Calculated properties

crystal  space group  functional  result
Ba₂NpMoO₆  C2/m, monoclinic  r2SCAN+U  electron density of states mass 4.3 m_e; effective density of conduction states at 300 K 2.3e+20 per cm³; distance to the next conduction band of its spin 0.05 eV; hole mass 4.2 m_e; hole density of states mass 5.4 m_e; effective density of valence states at 300 K 3.1e+20 per cm³
RbK2CoO4  I-42m  r2SCAN with spin–orbit coupling  magnetic anisotropy constant 1.67 MJ/m³; magnetic anisotropy energy 1.5 meV per magnetic atom
ScZnAl  Immm, orthorhombic  r2SCAN meta-GGA  wavelength (dip in reflectance) 440 nm; reflectance (dip in reflectance) 38 %
ScCu₄Zn₄  I4/mmm, tetragonal  r2SCAN meta-GGA  volume 13.7 Å³/atom
Ca₃Pt₈Ga  R3m, rhombohedral  r2SCAN meta-GGA  electrons per atom (filled shells, Pt 5d) 9.1; band centre from the Fermi level (filled shells, Pt 5d) -3.34 eV; electrons per atom (filled shells, Ga 4s) 1.6; band centre from the Fermi level (filled shells, Ga 4s) -5.57 eV; electrons per atom (filled shells, Ga 4p) 2.0; band centre from the Fermi level (filled shells, Ga 4p) -3.91 eV
BiAsS₃  Pnma, orthorhombic  r2SCAN+rVV10  electrons per atom (filled shells, Bi 6s) 2.0; band centre from the valence band top (filled shells, Bi 6s) -10.64 eV; electrons per atom (filled shells, Bi 6p) 2.1; electrons per atom (filled shells, As 4s) 1.8; band centre from the valence band top (filled shells, As 4s) -10.76 eV; electrons per atom (filled shells, As 4p) 2.7
Mg₅In₂  Cmcm, orthorhombic  r2SCAN meta-GGA  unscreened plasma energy of free electrons 6.24 eV; least unscreened plasma energy over polarisations 5.02 eV; lowest plasmon 11.38 eV; plasmonic quality −ε1/ε2 at 633 nm 1.3; sunlight absorbed by an opaque piece 19 %; daylight through a 10 nm film 14 %
Sc₆MnP₂  P6̄2m, hexagonal  r2SCAN meta-GGA  magnetisation 0.10 T; spin polarisation at Fermi level 45 %
AuInGa  P4/nmm, tetragonal  r2SCAN meta-GGA  states at the Fermi level per eV per atom of its element (Au 5d) 0.071; states at the Fermi level per eV per atom of its element (In 5s) 0.072; states at the Fermi level per eV per atom of its element (In 5p) 0.30; states at the Fermi level per eV per atom of its element (Ga 4s) 0.088; states at the Fermi level per eV per atom of its element (Ga 4p) 0.29
Hf2Co2Ni  Immm  r2SCAN meta-GGA  electrons per atom (filled shells, Hf 5d) 3.1; band centre from the Fermi level (filled shells, Hf 5d) -2.59 eV; electrons per atom (filled shells, Co 3d) 7.9; band centre from the Fermi level (filled shells, Co 3d) -2.10 eV; electrons per atom (filled shells, Ni 3d) 8.8; band centre from the Fermi level (filled shells, Ni 3d) -1.88 eV
CuSbBO₅  C2/c, monoclinic  r2SCAN+U  quadrupole coupling size (Sb) 107 MHz; highest NQR line (Sb) 29.4 MHz; field gradient Vzz (B) 0.59 ×10²¹ V/m²; field gradient's asymmetry (B) 0.77; quadrupole coupling size (B) 0.577 MHz; highest NQR line (B) 0.315 MHz
LaFe₃Si₂  P6₃/mmc, hexagonal  r2SCAN meta-GGA  electrons per atom (filled shells, Si 3p) 3.1; band centre from the Fermi level (filled shells, Si 3p) -3.34 eV
Nb₂IrS₆  C2/m, monoclinic  r2SCAN+rVV10  formation energy -0.94 eV/atom
VPd6Zn  P4/mmm  r2SCAN meta-GGA  elastic constant (C11) 230 GPa; elastic constant (C12) 156 GPa; elastic constant (C13) 155 GPa; elastic constant (C33) 221 GPa; elastic constant (C44) 97.0 GPa; elastic constant (C66) 99.7 GPa
Sr2Cu4Ga3Sn  P-4m2  r2SCAN meta-GGA  electrons per atom (filled shells, Cu 3d) 9.7; band centre from the Fermi level (filled shells, Cu 3d) -3.23 eV; electrons per atom (filled shells, Ga 4s) 1.5; band centre from the Fermi level (filled shells, Ga 4s) -6.22 eV; electrons per atom (filled shells, Ga 4p) 2.7; band centre from the Fermi level (filled shells, Ga 4p) -2.40 eV
SrIrPt  Imma, orthorhombic  r2SCAN meta-GGA  formation energy -0.64 eV/atom
NbO  Pm3̄m, cubic  r2SCAN meta-GGA  states at the Fermi level per eV per atom of its element (Nb 4d) 0.61; states at the Fermi level per eV per atom of its element (O 2p) 0.033
HfWGa  Pmmn, orthorhombic  r2SCAN meta-GGA  absorption of a small sphere in water (400 to 700 nm) 12 μm²/μm³; absorption of a small sphere in water (700 to 1350 nm) 5.6 μm²/μm³
Na₂LiGaAs₂  Cmce, orthorhombic  r2SCAN meta-GGA  elastic constant (C44) 24.1 GPa; elastic constant (C55) 40.3 GPa; elastic constant (C66) 20.8 GPa
NiAuGa₂Te₄  I4̄, tetragonal  r2SCAN meta-GGA  mean spins with what they induce (Ni) 0.90 μB
LiAg₃HfS₄  P4̄3m, cubic  r2SCAN meta-GGA  distance to the next valence band 0.00 eV
BaAg₂HfS₄  I222, orthorhombic  r2SCAN+rVV10  theoretical least direct gap with spin-orbit coupling 1.63 eV
YTiFe₁₀  Pmmm, orthorhombic  r2SCAN meta-GGA  net magnetic moment 1.93 μB/atom
K₂WCl₆  C2/m, monoclinic  r2SCAN+U+rVV10  net magnetic moment 0.00 μB/atom